Simulation summary

Crystal, System, Theory, Remark, Mean length of the stretching bonds [Å], Cartesian force constant between the bond's two atoms (along the bond) [eV/Å²]
a-SiO2 terminated by OH at an areal density of 4.1 nm⁻², "band of the Hf-O stretch of OH bonded to Hf (the lower in wavenumber of 2 such; one mode per cell) at the reacting site before the step O-H* + O-Hf(OH)3* → (O)2Hf(OH)2* + H2O (earlier: HfCl4 binds at O-H and loses Cl as HCl, then H2O replaces the grafted group's Cl with OH, releasing HCl (three times)), 1.5 nm² cell", r2SCAN+rVV10, "one small patch, and a learned potential made the glass", 2.003, 16.8